crystal, symmetry, system, functional, remark, result
MgZn4Te5, P3m1, -, DFT (r2SCAN), -, ΔEf -0.65 eV per atom
cubic Zr₄Zn₂O, #227, -, DFT (r2SCAN), -, shear modulus G 60 GPa; elastic modulus 156 GPa
triclinic Ca₄ZrN₄, #2, -, r²SCAN+rVV10, -, density 3.37 g/cm³; signed distance to the hull of all other phases (positive above) 2 meV per atom; E_coh 5.15 eV per atom
(112)-oriented tetragonal CaMgGa₃ surface, #119, -, r²SCAN+rVV10, -, work function 4.00 eV
NiPt7N16, R-3, -, hybrid DFT (HSE06), -, computed electronic band gap 1.07 eV
triclinic La₁₂Sn₅S₂₈, #1, -, r²SCAN+rVV10, -, net spin moment 0.00 μB/atom
Sc11Cu4In9, Cmmm, -, DFT (r2SCAN), -, V/N 20.5 Å³/atom
Mg3HgSe4, P-43m, -, r²SCAN+rVV10, -, crystal elongation from the Wulff construction 1; flatness of the Wulff construction 1; fraction of the Wulff shape covered by the predominant {hkl} family 86 %; weighted surface energy γ̄ (Wulff shape) 0.56 J m⁻²; formation energy ΔEf for a 5 nm crystallite -1.017 eV per atom; equilibrium crystal shape (ECS) sphericity Ψ 0.93
monoclinic Sr₃Ge₂O₇, #11, -, r²SCAN+rVV10, -, shear modulus G 22 GPa; elastic modulus 57 GPa
orthorhombic ThRu₂P₂, #62, -, a search for surface states (r²SCAN), may differ on a face or cut of like energy, computed portion of the bandgap spanned by surface states 0.28 eV
Bi15O21(BO3), P1, -, r²SCANh, -, net spin moment 0.00 μB/atom
cubic Ag₃NbSe₄, #215, -, DFT (r2SCAN), with a line 75% as strong at 226 cm⁻¹, position of the strongest Raman peak above 50 cm⁻¹ 167 1/cm
PtTe, P42/m, -, r²SCAN+rVV10, -, ΔEf -0.30 eV per atom
tetragonal Cd₄TeSe₃, #121, -, DFT (r2SCAN), -, V/N 30.3 Å³/atom
cubic Mn₂VGe, #225, -, DFT (r2SCAN), -, largest atomic magnetic moment 3.50 μB; μ_0M_s 1.03 T; modulus of the electron spin polarization P(EF) 48 %
(110)-oriented La₃Al₅O₁₂ garnet surface, -, -, DFT (r2SCAN), -, surface energy per unit area 1.27 J m⁻²
(104)-oriented tetragonal Sc₄PdZn₃ surface, #123, -, DFT (r2SCAN), "on (104), S nearest to Sc, H to Zn", kinetic barrier to dissociation of surface-bound H₂S with the r2SCAN meta-GGA 0.39 eV; energy of the H₂S dissociation transition state with the r2SCAN functional -0.52 eV
(100)-oriented monoclinic ZnTiNb₂O₈ surface, #3, against: Si, r²SCAN+rVV10, a learned potential puts a cut that couldn't be used 0.22 J/m² lower, semilocal IP 7.83 eV; semi-local DFT electron affinity (EA) 4.86 eV; Ec − Ec(Si) at the semilocal DFT level -0.28 eV; energy barrier for hole transfer from silicon with no hybrid-functional correction 2.53 eV; minimum band offset relative to Si (semilocal DFT) -0.28 eV
tetragonal Ba₂Nb₅O₉, #123, -, DFT (r2SCAN), -, crystal elongation from the Wulff construction 1; flatness of the Wulff construction 1.19; fraction of the Wulff shape covered by the predominant {hkl} family 40 %; weighted surface energy γ̄ (Wulff shape) 1.35 J m⁻²; formation energy ΔEf for a 5 nm crystallite -2.665 eV per atom; equilibrium crystal shape (ECS) sphericity Ψ 0.88
TaVO5, C2/c, "neutral V vacancy, V-rich", r²SCAN+U, -, E_f 11.49 eV
orthorhombic Sc₅Rh₂Ga₄, #55, neutral vacancy on the scandium sublattice, DFT (r2SCAN), -, ΔM_tot per vacancy 0.00 μB
orthorhombic Ba₂Ta₂O₇, #63, substitutional potassium on the barium site, "r²SCAN, against HSE06's band edges", -, donor ionization energy ΔED from the conduction band edge 3.27 eV; depth of the defect's deepest level from the nearer band edge 1.13 eV; dopant acceptor ionization energy EA − EV 1.13 eV
Y2Mn2O7, Fd-3m, neutral Y vacancy, DFT (r2SCAN), -, ΔM_tot per vacancy -3 μB
1T-titanium disulfide, -, sodium at an interstitial site, "the study of a defect (r²SCAN+rVV10, against HSE06's band edges)", -, "energy of formation of the defect with the Fermi energy at the gap centre, in the growth limit that favours it 0.39 eV; formation energy of the interstitial with the Fermi level at midgap, referenced to the pure element -1.82 eV"
tetragonal ScAgIn₂, #123, -, DFT-PBEsol, -, ΔEf -0.35 eV per atom
tetragonal Ag₂InBSe₄, #82, -, hybrid DFT (HSE06), -, computed min. direct gap 1.63 eV; computed band gap including spin-orbit coupling 1.50 eV
Cd5SeS4, R3m, -, G0W0 with spin-orbit coupling, -, computed electronic band gap 1.89 eV
V2MoRu, Fm-3m, -, DFT (r2SCAN), -, crystal elongation from the Wulff construction 1; flatness of the Wulff construction 1; fraction of the Wulff shape covered by the predominant {hkl} family 44 %; weighted surface energy γ̄ (Wulff shape) 3.155 J m⁻²; formation energy ΔEf for a 5 nm crystallite 0.025 eV per atom; equilibrium crystal shape (ECS) sphericity Ψ 0.97
rhombohedral Sc₂N, #166, -, DFT (r2SCAN), -, shear modulus G 55 GPa; elastic modulus 142 GPa
orthorhombic Cu₂CdO₃, #59, -, DFT (r2SCAN), -, ΔEf -0.89 eV per atom
HgTl2Te, R-3m, -, hybrid DFT (HSE06), -, computed electronic band gap 0.34 eV
(11-20)-oriented hexagonal Hf₆CoGa₂ surface, #189, -, DFT (r2SCAN), -, surface energy per unit area 1.89 J m⁻²